DFT results

compound	space group	case	functional	remark	net spin moment [Bohr magnetons per atom]	experimental value
Al6CrZr	P4/mmm	-	LDA	-	0.16	-
F6NO2Pt	Cmmm	uniaxial [010] strain of +1.6%	r2SCAN-L	-	0.10	-
CoCuP	F-43m	same cell size and shape as CoCuAs	LDA	-	0.00	-
Ag3Ni4	I4/mmm	-	r²SCAN	-	0.36	-
CuAu-type NiPt	-	-	LDA	-	0.00	NiPt (disordered, Fm-3m): saturation moment per atom 0.25 μB (disordered, vibrating sample magnetometer)
CoFeNi2Pt2	P-6m2	-	MS-PBEl	-	1.19	-
Co7Ag	Fmm2	+3% biaxial strain in the (001) plane	PBEsol	-	1.43	-
Te2V	P6_3mc	under an applied pressure of 2 GPa	LDA	doubtful	0.00	-
Mn3Cd11	C2/m	-	MS-PBEl	-	0.83	-
L21 MnRu2Sb	-	-	HSE06	-	1.05	-
CuO8S2Zn	C2/m	(001) plane strained biaxially by +2.25%	HSE06	-	0.08	-
Sc2TiGe	Cmcm	on the lattice of TiNb2Ge	AM05	-	0.42	-
CaMn2P2	I4/mmm	spins ferromagnetic	r²SCAN	-	1.04	-
Ca2ClFeO3	P4/nmm	(001) plane strained biaxially by +1%	r²SCAN	-	0.68	-
O2STm2	P-3m1	-	PBEsol+SOC	-	0.72	-
FeNiF6	R-3	-	TPSS	-	0.75	-
CuK4P2	R-3m	-	PBEsol	-	0.14	-
In3O6V	R3	ferromagnetically ordered	HSE06	-	0.20	-
Mo3O8V	Pmm2	-	PBEsol	-	0.10	-
Al2Fe3Ti	P4/mmm	(001) plane strained biaxially by -2.4%	PBEsol+SOC	-	0.21	-
NbSe6Te2V3	P3m1	-	optPBE-vdW	-	0.23	-
PuSbTe	P4/nmm	-	PBEsol	-	1.63	-
Ag4Cu4Ru	I4/mmm	-	HSE06	-	0.19	-
Al3Fe5	Immm	-	PBEsol	-	0.08	-